First-principles data

KNbWO₆ [P4₁] by r2SCAN => magnetic moment 0.00 μB per atom
Cu₂ZnTiSe₄ [I4̄] by HSE06 => calculated Eg^dir 1.96 eV